Simulation summary

Within GGA-PBEsol, P substituting for C in 4H-SiC (4H polytype, quasi-cubic (k) C site, charge +1) is found to have a P–Si distance to the 3 nearest Si neighbors of 2.14 Å, a P–Si stretching force constant for the 3 nearest Si neighbors of 14.7 eV/Å², a d(P–Si) for the 4th nearest Si atom of 2.15 Å and a bond-stretching force constant k between P and its 4th closest Si atom of 13.5 eV/Å².